Calculated properties

Within r2SCAN, an isolated [010] wire in vacuum, 1.06 nm in diameter, of orthorhombic RhSi (Pnma) (periodic Rh₁₀Si₁₀ cell of 20 atoms, current parallel to the wire, at 300 K) (remark: not checked against measurements; magnetic here, unlike the bulk, perhaps spuriously; functionals differ widely on its moments; another spin state competes; another spin state is nearly tied, and may conduct very differently) is found to have a percentage of ballistic conductance carried by majority-spin electrons of 54 %.